4H-SiC, Sc on the Si site next to vanadium on the Si site, 4H polytype, charge -1, spin 1/2, on the quasi-cubic site of Si and the quasi-cubic site of Si, about C1 symmetry, nucleus: Si with 4 C at 1.83 to 1.91 Å, 3.09 Å from the atom with the most spin / PBEsol on HSE06 geometries (remark: the isotropic part lacks core polarization) / isotropic ²⁹Si hyperfine coupling a -46.2 MHz / axial ²⁹Si hyperfine coupling b (A∥ = a + 2b) -1.55 MHz
diamond cubic Si, substitutional Zn dopant next to an interstitial Cr atom, charge +1, spin 3/2, about C3v symmetry, nucleus: Si with 4 Si at 2.35 to 2.36 Å, 4.7 Å from the atom with the most spin, mean of 3 alike / DFT-HSE06 (remark: may be spin-contaminated; the isotropic part lacks core polarization) / isotropic ²⁹Si hyperfine coupling a -2.84 MHz / axial ²⁹Si hyperfine coupling b (A∥ = a + 2b) -0.12 MHz